With DFT (r2SCAN), we obtain for a (100) slab of FeLaP2Ru [I-4m2, #119] (3.9 Å thick film) an E_surf of 1.46 J m⁻².
Calculations on the neutral point defect V_Te in Cs2I4Te [I4/mmm, #139] (calculated in a cell of 28 atoms) with DFT (r2SCAN) yield an average outward displacement of the defect's nearest neighbors of 0.044 angstrom and a maximum host-atom displacement of 0.189 angstrom.
With hybrid DFT (HSE06), we obtain for a (100) slab of AgAu2 [Pnma, #62] (8.7 Å thick film) (remark: doubtful: it includes the strain energy of another functional's geometry) an E_surf of 1.02 J m⁻².
With PET-OMat-S (machine-learned potential), we obtain for C4Ge2SiSn [I-4, #82] a cell volume per atom of 12.7 A^3/atom.
With DFT (r2SCAN), we obtain for Er2O2Se (erbium oxyselenide) [P-3m1, #164] (remark: doubtful: the cell isn't fully relaxed) a net magnetic moment μ of 1.20 μB per atom.
Calculations on a (001) slab of CrSbS3 (chromium antimony trisulfide) [Pnma, #62] (18.8 Å thick film) with mBEEF yield a highest spin magnetic moment among all atomic sites of 3.124 μB.
Calculations on Ge substituting for Mn (5-fold site) in Mn3N2 [P4/mmm] (1 in 24) with DFT (r2SCAN) yield a density of states N(E) averaged over approximately EF ± 0.4 eV of 0.314 states/eV per atom, an electron spin polarization in an energy window around EF of -2.55 %, a net spin magnetisation per cell of 3.308 μB and a highest spin magnetic moment among all atomic sites of 3.813 μB.
With DFT (r2SCAN), we obtain for a (001) slab of CrW [P4/nmm, #129] (12.0 Å thick film) a mean nearest-neighbor separation of 2.537 angstrom, an extent of the slab's atomic coordinates along the surface normal of 10.10 angstrom and a minimum atomic pair distance r_min of 2.506 angstrom.